## gas-phase dissociative electron attachment e⁻ + Zr(OMe)4(CO) → Zr(OMe)3(CO)⁻ + OCH3
PBE0-D3(BJ)//ωB97X-D3(BJ) results
remark: not checked against measurements
thermochemical threshold energy at 0 K: 3.05 eV

## InGaZnO4 in a low-density amorphous state at 5.53 g/cm³, O atom (bonded to 3 In and 1 Zn; 3.25 Å from the defect) at an O vacancy holding two H (charge +2; as one H on metal and a hydroxyl; the missing O was bonded to 3 In and 1 Ga; nearest metals Ga at 1.9 Å, In at 2.3 Å, In at 2.4 Å, In at 2.6 Å and In at 3.5 Å)
LAK on r2SCAN geometries results
remark: such values missed their lab check; a learned potential made the glass; includes a lasting rearrangement of the glass
quadrupole coupling C_Q of ¹⁷O: -1.51 MHz

## gas-phase ion-pair formation e⁻ + SiMe2(NHtBu) → SiMe2⁻ + NHtBu⁺ (rearranged) + e⁻
B2GP-PLYP-D3(BJ)//ωB97X-D3(BJ) results
remark: not checked against measurements
thermochemical threshold energy at 0 K: 7.74 eV

## H2S on the (0001) face of hydroxylated hexagonal La2O3 with 10.0 OH/nm², associative (non-dissociative) adsorption at 0.83 nm⁻²
r2SCAN+rVV10 results
remark: one of several forms of this termination; the surface is metastable, as it has a lower form; at best metastable, as a reacted form is lower in r2SCAN+rVV10
net Bader charge on the adsorbate: -0.06 e
vacuum level shift on adsorption: 0.41 eV

## amorphous In-Ga oxide (In:Ga = 1:5), In atom (bonded to 6 O at 2.07 to 2.28 Å), defect-free, quenched sample 1
r2SCAN with semicore states results
remark: such values missed their lab check, which had only other elements; a learned potential made the glass
quadrupole coupling C_Q of ¹¹⁵In: -232 MHz

## alpha-Al2O3 (R-3c), interstitial N
DD-RSH-CAM results
remark: a lower state may be missing; this method missed its lab check on levels
emission width at 300 K (hole capture at charge -1): 1.03 eV

## non-crystalline In–Ga–Zn oxide with [In]:[Ga]:[Zn] = 3:1:2, In atom (bonded to 5 O; 3.93 Å from the defect) at an O vacancy (charge +2; the missing O was bonded to 2 In, 1 Ga and 1 Zn; nearest metals In at 2.1 Å, In at 2.3 Å, Ga at 2.4 Å, Zn at 2.9 Å and Ga at 3.3 Å)
r²SCAN results
remark: such values missed their lab check, which had only other elements; a learned potential made the glass; includes a lasting rearrangement of the glass
quadrupole coupling C_Q of ¹¹⁵In: -214 MHz
field-gradient asymmetry η: 0.19

## wurtzite ZnO (P6_3mc), Zn vacancy, charge +1, spin 3/2, about C3v symmetry, nucleus: O with 3 Zn at 1.91 Å, 3.41 Å from the atom with the most spin
HSE results
net p spin on the atom (in its PAW sphere): 0.105 electrons

## otherwise H-saturated Si(001)(2×1) containing rebonded SB steps, reaction Si2H6(g) → SiH3* + SiH3* (dissociative adsorption) at two neighbouring rebonded atoms at a step's foot (bare Ge and bare Ge), slab model with a 4.73 nm² lateral cell
transition-state theory on RPBE//r2SCAN+rVV10 results
remark: r2SCAN+rVV10 missed its lab check on barriers
log10 of the rate of crossing the barrier in s⁻¹ (from the gas at 1 Torr, per free site, 400 °C): -2.7
log10 of the rate of crossing the barrier in s⁻¹ (from the gas at 1 Torr, per free site, 600 °C): -1.6
log10 of the rate of crossing the barrier in s⁻¹ (from the gas at 1 Torr, per free site, 800 °C): -0.9
log10 of the rate of crossing the barrier in s⁻¹ (from the gas at 1 Torr, per free site, 1000 °C): -0.4

## monoclinic HfO2, Si incorporated on the Hf sublattice, net magnetization 1 μB (q = +1), 0 μB (q = 0)
DD-r2SCAN results
remark: the host also self-traps holes; from an extrapolated curve; such barriers missed their lab check, and real ones can be far lower
classical capture barrier from the configuration-coordinate curves (hole capture at charge 0): 0.00 eV
Marcus capture barrier (hole capture at charge 0): 0.02 eV

## diamond cubic Si, defect pair of interstitial H and a Si vacancy, global-minimum configuration found for each charge state
r²SCAN results
lowest principal value of the elastic dipole (positive if it expands the crystal) (charge 0): -16.5 eV
middle principal value of the elastic dipole (positive if it expands the crystal) (charge 0): -1.6 eV
highest principal value of the elastic dipole (positive if it expands the crystal) (charge 0): 3.5 eV

## gaseous WCl3, name: tungsten trichloride
B2GP-PLYP-D3(BJ)//ωB97X-D3(BJ) results
remark: not checked against measurements; a ground state's spin is unsure
adiabatic ionization energy: 8.13 eV

## antiparallel bilayer of WSi2N4 with its upper layer shifted 7/12 of the cell's long diagonal from AbBcBbA AcCbCcA stacking, sites lettered from the bottom, anions in capitals, AbBcBbA BaAcAaB is at 1/3
r2SCAN+rVV10 results
remark: not checked against measurements
energy relative to AbBcBbA BaAcAaB stacking: 40.97 meV per unit cell
interlayer spacing between the facing atomic planes: 3.130 Å

## amorphous SiO2 surface at a coverage of 4.1 OH per nm², C atom (in a molecule with no bond to the surface; bonded to 3 H and S) of intact adsorbed MeSO3H, areal coverage of 0.69 per square nanometer
r2SCAN on r2SCAN+rVV10 geometries results
remark: one small patch, and a learned potential made the glass; the surface is metastable, as it has a lower form
Bader charge of C (ground state): -0.17 e
Bader charge of C (with the core hole, counting its charge): -1.21 e
adsorbate's gain of Bader electrons with the core hole (which overstates the charge transfer): 0.09

## H3PO4-induced splitting of the Si–N bond in a water-solvated silicon nitride cluster (Si(NHSiH3)2(NH2)-NH2), 3 added explicit waters, c(etchant) = 1 mol/L, along the associative path
ωB97M-V/C-PCM//B3LYP-D4 results
remark: this method missed its lab check; the change with temperature is unreliable; ωB97M-V's Si-N barriers are far below those from measured etch rates
log10 of the Eyring rate per bond in s⁻¹ (80 °C, 1 mol/L of etchant): 7.3
log10 of the Eyring rate per bond in s⁻¹ (160 °C, 1 mol/L of etchant): 6.3

## gaseous GeCl3(StBu), name: (tert-butanethiolato)trichlorogermane
ωB97M-V without VV10//ωB97X-D3(BJ) results
dipole moment: 3.45 D

## C4H4O4 in water, singlet, protonated at carboxyl O ×2; ligand, in any protonation state: maleate
ωB97M-V/SMD//B3LYP-D4 with no outer waters results
HOMO energy: -10.533 eV
LUMO energy (may be a diffuse state): 0.325 eV
continuum solvation energy: -55.9 kJ/mol
dipole moment: 3.87 D

## cubic C (Fd-3m), shear plane (111), shear direction [11-2], remaining stresses zero
RPBE results
true shear stress (at 1.4% shear strain): 6.69 GPa
true shear stress (at 3.5% shear strain): 16.4 GPa
true shear stress (at 7% shear strain): 31.6 GPa
true shear stress (at 10.5% shear strain): 45.4 GPa
true shear stress (at 14% shear strain): 57.6 GPa
true shear stress (at 17.5% shear strain): 68.2 GPa

## thermal ALD of NiAl on Al/Ni-terminated NiAl(110) from Ni(CO)4, then AlH3(N(CH3)3), doses: 10 Pa for 2 s then 100 Pa for 10 s, with 5 s purges
a mean-field microkinetic model on rev-vdW-DF2 (worse than guessing on published processes) results
remark: this model missed its lab check; growth from the precursor alone may be false; the model has no sink for the precursor's carbon, so any that stays limits growth; unlimited, CVD-like growth from an endless supply of gas, off the film's composition; the amount may depend on the film's assumed reach; the co-reactant alone keeps depositing its own metal; the precursor alone deposits more if its residues can form a compound
net Al growth per cycle (300 °C): 1.2e+07 atoms/nm²
net Ni growth per cycle (300 °C): 3000 atoms/nm²
net Al growth per cycle (400 °C): 1.1e+07 atoms/nm²
net Ni growth per cycle (400 °C): 1300 atoms/nm²

## non-crystalline SiC hydrogenated to 42 at.% H (cell formula Si40C44H60), reaction Si-H + NH3 → Si-NH2 + H2 of one molecule with one Si-H bond, one representative bond, length 1.49 Å, reacting Si center with 2 H and 2 C neighbors, departing H with 1 Si
r2SCAN+rVV10 results
remark: the glass is a bond-switching model
zero-point correction to the energy of the molecule beside the bond before it reacts (relative to the free gas and the empty glass): 0.07 eV
zero-point correction to the transition-state energy (relative to the free gas and the empty glass): -0.06 eV
zero-point correction to the reaction energy (from the free gas and the empty glass, with the by-product removed to the gas): -0.16 eV

## orthorhombic HfSi2 (Cmcm), Cl incorporated on the Si sublattice, Si site, Wyckoff 4c, nearest neighbor Si, d_NN = 2.58 Å
RPBE + defect scattering theory results
remark: not checked against measurements
residual resistivity in the dilute limit (averaged over directions): 46.4 μΩ cm per at.%

## reaction Rh(CH2CHCHCH2)(Cp)* + O* → Rh(cyclo[CCHCHCHCH])(CH2CHCHCH2)* + OH* on Rh(111)
optB88-vdW//rev-vdW-DF2 results
remark: the same calculation in rev-vdW-DF2 missed its lab check
activation barrier from the separately adsorbed reactants: 1.28 eV

## clean (111) facet of Cu, reaction Ta(NMe2)5 → C10H29N5Ta* + H* (by C-H scission; Ta(NMe2)5 = pentakis(dimethylamido)tantalum) at a full inhibitor layer of acetic acid (bound by AcOH → C2H3O2* + ½ H2; 6.7 per nm²), lateral cell area 1.48 nm², under 10 Pa of gas
transition-state theory on rev-vdW-DF2//r2SCAN+rVV10 results
remark: not checked against measurements; a higher saddle may lie on the way; the inhibitors move aside, over an unknown barrier; with estimated vibrations
Arrhenius activation energy of the reaction from the adsorbed state (250 °C): 2.85 eV
log10 of the rate constant of the reaction from the adsorbed state in s⁻¹ (250 °C): -13.3
log10 of the reaction probability per collision (250 °C): -29.3

## vacant O site in amorphous In2O3, averaged across samples, E_F at the CBM, relative to half the O2 energy
r²SCAN results
remark: a learned potential made the glass; not checked against measurements
formation energy at the most stable site (charge +2): 1.02 eV
formation energy at the most stable site (charge 0): 2.41 eV

## polar orthorhombic (Pca21) Hf0.5Zr0.5O2 with Ce on 25% of the cation sites, stress-free, one quasi-random Hf12Zr12Ce8O64 cell
GGA-PBEsol results
lattice constant a: 5.301 Å
lattice constant b: 5.149 Å
lattice constant c: 5.170 Å

## orthorhombic Hf0.5Zr0.5O2 between W(001) electrodes with 6.0 more O per nm², Zr atom (bonded to 7 O at 2.04 to 2.33 Å; 3.1 Å into the orthorhombic Hf0.5Zr0.5O2 from the electrode's outer plane that the polarization points towards) in a stack
PBEsol ΔSCF on r2SCAN geometries results
remark: atoms' shifts narrowly missed their lab check; one small model of the interface; the stack has a lower, rebuilt form; a final state screened by an electron from the metal, up to 1 eV under the poorly screened one; the oxide's binding energies are probably too high
difference of the Zr 3d binding energy from that of gaseous ZrF4 (the solid's counted from the Fermi level, and the gas's from the vacuum level): -9.31 eV

## Ir(111), with a quarter layer of O in fcc hollows (2×2), W atom (bonded to 5 Cl, and to O of the surface) of intact adsorbed WCl5, coverage 0.98 per nm²
r2SCAN on r2SCAN+rVV10 geometries results
remark: a bond of the surface opens
Bader charge of W (ground state): 2.45 e
Bader charge of W (with the core hole, counting its charge): 2.02 e
adsorbate's gain of Bader electrons with the core hole (which overstates the charge transfer): 1.19

## a free-standing (111) film of 5 cation layers cut from monoclinic (P21/c) Hf0.5Zr0.5O2, Hf and Zr in alternate planes, with 3 HCl taken up on each face per 49 Å² cell
r2SCAN+rVV10 results
remark: not checked against measurements; sensitive to the arrangement of H; the k-mesh can miss a band edge
ionisation energy (face with the higher vacuum level): 8.04 eV
ionisation energy (face with the lower vacuum level): 7.18 eV
electron affinity (face with the higher vacuum level): 4.64 eV
electron affinity (face with the lower vacuum level): 3.79 eV
computed band gap (counting any surface states): 3.39 eV

## electron-induced dipolar dissociation of gaseous InClBr into Cl⁻ and InBr⁺
CCSD(T)//ωB97X-D3(BJ) results
remark: not checked against measurements
thermochemical threshold energy at 0 K: 7.57 eV

## Hf0.5Zr0.5O2 (polar orthorhombic Pca2₁) doped with Pb on 9.38% of the cation sublattice and charge-balanced by vacancies on 4.69% of O sites, fully relaxed, single Zr15Hf14Pb3O61 SQS
r2SCAN+rVV10 results
mean Bader charge of Pb: 1.36 e
mean Bader charge of Hf: 2.71 e
mean Bader charge of Zr: 2.68 e
mean Bader charge of O: -1.35 e

## decomposition of adsorbed Hf(NH2)Cl4 to adsorbed HfCl4 and adsorbed NH2 on Hf/N-terminated HfN(100)
harmonic transition-state theory on RPBE//rev-vdW-DF2 results
remark: the program warned about an electronic state
log10 of the forward rate constant in s⁻¹ (200 °C): 0.7
log10 of the forward rate constant in s⁻¹ (300 °C): 2.8
log10 of the forward rate constant in s⁻¹ (400 °C): 4.3
log10 of the backward rate constant in s⁻¹ (300 °C, per site at unit coverages): 6.9

## dissociative ionization of gaseous RuH2F into RuHF + H⁺ + 2 e⁻ by electron impact
CCSD(T)//ωB97X-D3(BJ) results
remark: not checked against measurements; a species has a lower, rearranged form; a ground state's spin is unsure
thermochemical threshold energy at 0 K: 15.89 eV